wet-chemical oxidation of the Ge–Ge bond in the germanium model Ge(GeH3)3-GeH3 with aqueous H2O2 as the oxidant, one-step oxidation, [etchant] = 1 M, 3 extra explicit H2O by ωB97M-V/SMD//B3LYP-D4 (remark: this method missed its lab check; probably too high, as this functional overestimates saddles with a long O-O bond) → electronic energy of the transition state relative to the separated reactants (2 Ge-O bonds form, Ge-Ge breaks, O-O breaks and H transfer) 127.2 kJ/mol
clean (111) surface of rhodium, Si atom (bonded to 3 Rh of the surface) of the adsorbed product of the step SiH3* → SiH2* + H* (earlier: SiH4 dissociates at its bond to H), areal coverage of 1.01 per square nanometer by PBEsol ΔSCF on r2SCAN+rVV10 geometries (remark: not checked against measurements; two H had left the Si atom beforehand, which the equation doesn't show; the product may have lower forms) → core-level Si 2p3/2 binding-energy shift (relative to Si bonded to 4 H in gaseous SiH4, after adding the adsorbate-free surface's work function) -2.94 eV